DFT results

The band of the symmetric C-H stretch of CH3 bonded to N (6 modes per cell) at the reacting site after the step Ge-O-H* + Hf(NMe2)4 → Ge-O-Hf(NMe2)3* + HNMe2 (earlier: GeCl4 binds at O-H and loses Cl as HCl, then H2O replaces the grafted group's Cl with OH, releasing HCl (three times)) on α-cristobalite SiO2(101) with 4.9 single silanols per nm² (1.6 nm² cell) was studied in rev-vdW-DF2 (remark: not checked against measurements; the product may have lower forms), where its IR intensity per cell from the dynamic dipole normal to the surface equals 220 km/mol.
The band of the antisymmetric Mo-O stretch of O bonded to Mo (one mode per cell) at the reacting site after the step Si-H* + MoO2Cl2 → Si-MoO2Cl* + HCl on H/Si(110) at 1 ML coverage (one H atop each surface Si) (cell area 1.3 nm²) was studied in PBEsol (remark: not checked against measurements; another conformer than in r2SCAN+rVV10; a dipole slope is far from the other methods'; the product may have lower forms), where its IR intensity per cell from the dynamic dipole normal to the surface equals 0.0 km/mol.
Within PBEsol, the band of the antisymmetric Hf-O stretch of OH bonded to two Hf (mixed with the symmetric Hf-O stretch of OH bonded to two Hf; bend of OH bonded to two Hf; 4 modes per cell) on hydroxylated monoclinic HfO2(001), with 7.6 bridging OH per nm² (1.1 nm² cell) (remark: not checked against measurements; less sure, as it couples to atoms that were held) is found to have an IR intensity per cell from the dynamic dipole normal to the surface of 0.5 km/mol.
The band of the rock of CH3 bonded to N (mixed with the antisymmetric N-C stretch of CH3 bonded to N; the 3rd highest in wavenumber of 4 such; 2 modes per cell) at the reacting site after the step SiMe3(NMe2) → SiMe3* + NMe2* on O-covered Mo(110) (2×1, 0.5 ML, threefold hollows) (cell area 1.1 nm²) was studied in rev-vdW-DF2 (remark: not checked against measurements; the product may have lower forms), where its IR intensity per cell from the dynamic dipole normal to the surface equals 0.2 km/mol.
Within PBEsol, the band of the W-C stretch of CH bonded to two C and W (mixed with the skeletal bend at CH bonded to two C and two W; skeletal bend at CH bonded to two C and W; the lower in wavenumber of 2 such; one mode per cell) at the reacting site after the step aniline → NHPh* + H* (aniline dissociates at a bond to H) on bare W(110) surface (cell area 1.1 nm²) (remark: not checked against measurements; the product may have lower forms) is found to have an IR intensity per cell from the dynamic dipole normal to the surface of 0.0 km/mol.
The band of the Ru-C stretch of CH bonded to two C and Ru (mixed with the skeletal bend at CH bonded to two C and Ru; the higher in wavenumber of 2 such; one mode per cell) at the reacting site after the step RuCp2 → Ru(C5H5)* + C5H5* on bare Ru(0001) (1.0 nm² cell) was studied in PBEsol (remark: not checked against measurements; the product may have lower forms), where its IR intensity per cell from the dynamic dipole normal to the surface equals 0.0 km/mol.
The band of the Si-O stretch of O bonded to Ga and Si (mixed with the Ga-O stretch of O bonded to Ga and Si; one mode per cell) at the reacting site before the step O-H* + O-SiH3* → (O)2SiH2* + H2 (earlier: SiH3(NiPr2) binds at O-H and loses NiPr2 as HNiPr2) on amorphous InGaZnO4 with 6.9 OH per nm² (1.2 nm² cell) was studied in PBEsol (remark: not checked against measurements; one small patch, and a learned potential made the glass; rough, from few k-points), where its infrared band strength per cell, summed over the two in-plane axes equals 180 km/mol.
Within r2SCAN+rVV10, the band of the twist of NH2 bonded to Hf and Si (mixed with the wag of NH2 bonded to Hf and Si; 2 modes per cell) at the reacting site after the step N-H* + HfCl4 → N-HfCl3* + HCl on β-Si$_{3}$N$_{4}$(0001) surface terminated with 6.0 NH$_{2}$ and 6.0 NH per nm² (cell area 1.5 nm²) (remark: not checked against measurements; the product may have lower forms) is found to have an IR intensity per cell from the dynamic dipole normal to the surface of 14 km/mol.
The band of the Ge-O stretch of OH bonded to Ge (3 modes per cell) at the reacting site after the step O-H* + SiMe3(NMe2) → O-SiMe3* + HNMe2 on germanium (100)-(2×1) surface with one OH group and one hydrogen atom per dimer and the groups lined up on one side of the row (cell area 1.3 nm²) was studied in r2SCAN+rVV10 (remark: not checked against measurements; the product may have lower forms), where its IR intensity per cell from the dynamic dipole normal to the surface equals 51 km/mol.
Within r2SCAN+rVV10, the band of the rock of CH3 bonded to C (mixed with the twist of CH2 bonded to C and Zn; twist of CH2 bonded to C and Rh; the highest in wavenumber of 4 such; 2 modes per cell) at the reacting site after the step ZnEt2 → ZnEt* + Et* on bare Rh(111) surface (cell area 1.0 nm²) (remark: not checked against measurements; the product may have lower forms) is found to have an IR intensity per cell from the dynamic dipole normal to the surface of 0.0 km/mol.
The band of the S-H stretch of weakly hydrogen-bonded SH2 bonded to Zn (the highest in wavenumber of 3 such; one mode per cell) at the reacting site before the step S-H* + SiMe3(NMe2) → S-SiMe3* + HNMe2 on ZnS(110) (B3 structure) with a partially dissociated H$_{2}$S layer (1:1 with surface Zn, one-third present as SH + H) (cell area 1.2 nm²) was studied in PBEsol (remark: not checked against measurements), where its IR intensity per cell from the dynamic dipole normal to the surface equals 12 km/mol.
Within PBEsol, the band of the O-H stretch of weakly hydrogen-bonded OH bonded to Zr (one mode per cell) at the reacting site after the step O-HfCl3* + H2O → O-HfCl2(OH)* + HCl (earlier: HfCl4 binds at O-H and loses Cl as HCl) on hydroxylated monoclinic ZrO2(-111), with 4.5 bridging OH per nm² (1.3 nm² cell) (remark: not checked against measurements; the product may have lower forms) is found to have an IR intensity per cell from the dynamic dipole normal to the surface of 15 km/mol.
The band of the bend of OH bonded to two Al (the 2nd highest in wavenumber of 3 such; one mode per cell) at the reacting site after the step O-H* + O-Hf(OH)3* → (O)2Hf(OH)2* + H2O (earlier: HfCl4 binds at O-H and loses Cl as HCl, then H2O replaces the grafted group's Cl with OH, releasing HCl (three times)) on hydroxylated α-Al2O3(0001), with 15.3 bridging OH per nm² (1.4 nm² cell) was studied in PBEsol (remark: not checked against measurements; the product may have lower forms; rough, from few k-points), where its infrared band strength per cell, summed over the two in-plane axes equals 370 km/mol.